crystal; space group; method; remark; result
Cr3Si-type Mo3Sn; -; r2SCAN; -; "N(E) within ~0.4 eV of E_F 0.567 states/eV per atom; shear modulus (VRH average) 111.9 GPa; modulus of elasticity (Hill average) 289.0 GPa; C11 423.2 GPa; C12 135.1 GPa; C44 94.41 GPa"
Y4ZnSi3; P4/mmm; rSCAN; doubtful: it includes the strain energy of another functional's geometry; heat of formation -0.51 eV per atom